DFT results

CdI2-type ytterbium diiodide was studied in HSE06+D3 (remark: doubtful: two programs disagree under rVV10), where its average electron effective mass equals 0.56 m_0.

B2SbAs (space group Cm) (+3% uniaxial strain along [100], other dimensions held) was studied in HSE06, where its average electron effective mass equals 0.29 m_0.

Within v2-sregTM, Mg3Hg2S4Se (space group I-4m2) is found to have an average electron effective mass of 0.18 m_0.

cubic Rb₃TaTe₄ (space group I4̄3m) was studied in PBEsol, where its average electron effective mass equals 0.77 m_0.

trigonal CdHg₃Zn₄Se₈ (space group P3m1) was studied in r2SCAN (remark: doubtful: the gap is so narrow that the bands may be inverted), where its average electron effective mass equals 0.04 m_0.

Within r2SCAN, rhombohedral BiAlO₃ (+2.4% [112̄0] uniaxial strain, lateral dimensions fixed) is found to have an average electron effective mass of 0.38 m_0.

Within LDA, β-beryllium monoxide ((100)-plane biaxial strain: +3%) is found to have an average electron effective mass of 0.58 m_0.

Ba2MgF6 (space group I4/mmm) was studied in TASK, where its average electron effective mass equals 0.71 m_0.

Within TASK, rhombohedral SrCaO₂ (space group R3̄m) ((0001)-plane biaxial strain: +2%) is found to have an average electron effective mass of 0.58 m_0.

Within HSE12, 1T-hafnium(IV) sulfide (-2% strain applied along the [0001] axis) is found to have an average electron effective mass of 0.59 m_0.

hexagonal RbBeAs (space group P6₃/mmc) was studied in LDA, where its average electron effective mass equals 0.21 m_0.

trigonal beryllium telluride (BeTe) (space group P3̄m1) was studied in HSE06+D3 (remark: doubtful), where its average electron effective mass equals 0.35 m_0.